Task: estimate the an optimally tuned hybrid (PBE-based) result for defect chalcopyrite Al2CdSe4.
Answer: tuned share of exact exchange at short range 36.1 % and spread of the Wannier function that it's tuned on 2.79 Å²